Simulation summary

| Compound | Symmetry | Case | Theory | Remark | Result |
|---|---|---|---|---|---|
| 5-layer stack of WSe2 in AbA CaC AbA BcB CaC stacking | - | registry given bottom first, anions in caps | LDA | not checked against measurements | spacing between the facing atomic planes of layers 1 and 2 (from the bottom) 3.082 Å; spacing between the facing atomic planes of layers 2 and 3 (from the bottom) 3.089 Å; spacing between the facing atomic planes of layers 3 and 4 (from the bottom) 3.086 Å; spacing between the facing atomic planes of layers 4 and 5 (from the bottom) 3.079 Å |
| non-crystalline In–Ga–Zn oxide with [In]:[Ga]:[Zn] = 1:3:2 | - | O atom (bonded to 2 Ga and 2 Zn; 3.96 Å from the defect) at an O vacancy holding one H (charge -1; as H on metal; the missing O was bonded to 1 In, 1 Ga and 2 Zn; nearest metals Zn at 1.4 Å, Ga at 1.6 Å, Zn at 2.3 Å, In at 2.4 Å and Ga at 3.4 Å) | HSE06 on r²SCAN geometries | such values missed their lab check; a learned potential made the glass; it may ionize in a larger cell; metals trap two of the electrons, and in HSE06 such forms are almost never as stable as charge +1 | quadrupole coupling C_Q of ¹⁷O 1.28 MHz |
| amorphous Al2O3 with 7.2 OH/nm² | - | reaction [C5H7O2]* + MoCl5 → Cl* + [C5H7O2]MoCl4* at a full inhibitor layer of acetylacetone (enol) (bound by Hacac + OH* → C5H7O2* + H2O; 3.6 per nm²), less one molecule per cell,, in-plane cell area 1.11 nm² | HSE06-D3(BJ)//r²SCAN+rVV10 | not checked against measurements; one patch of a glass that a learned potential made; the slab has a lower form | reaction energy (from the separated reactants to the adsorbed products) -0.04 eV |
| zinc-blende AsGa | F-43m, #216 | Cl-on-As substitution (Cl_{As}), uncharged defect, chlorine relaxed away from the ideal site | r²SCAN | - | displacement of Cl from the lattice site 0.96 Å |